Calculated properties

* Co$_2$Nb$_4$PdSe$_{12}$(40$\bar{1}$) surface (C2/m, monoclinic), terminated by a half-occupied layer of Se, with Se (out of PdSe$_2$), Se, Co, Nb, Nb, Se, 2 Se, Se, PdSe (out of PdSe$_2$), Se, a half-occupied layer of Se and Se beneath: r2SCAN+rVV10 surface energy γ 0.29 J m⁻²
* NbV2B4 (Immm), (112) surface, ending in B over VB: DFT-r2SCAN surface energy γ 2.86 J m⁻²
* C$_8$H$_{16}$Mn$_3$N$_6$O$_{16}$(110) surface (P$\bar{1}$, triclinic), terminated by a half-occupied layer of H, with a half-occupied layer of H and OH beneath: r2SCAN+U+rVV10 surface energy γ 0.24 J m⁻²
* Ir$_8$Mn(110) surface (I4/mmm, tetragonal), terminated by 3 Ir, with MnIr$_2$ beneath: DFT-r2SCAN surface energy γ 3.09 J m⁻²
* C12H10Cl3N2Sb (P-1), (001) surface, ending in Cl over 5 H: r2SCAN+rVV10 surface energy γ 0.15 J m⁻²
* AsS$_3$Te(011) surface (P2$_1$/c, monoclinic), S-terminated, with Te beneath: r2SCAN+rVV10 surface energy γ 0.31 J m⁻²
* YCoSi2 (Cmcm), (110) surface, ending in Y over Si: DFT-r2SCAN surface energy γ 1.65 J m⁻²
* La2Rh6B (Fm-3m), (100) surface, ending in half a plane of La2Rh2 over Rh4B: DFT-r2SCAN surface energy γ 1.89 J m⁻²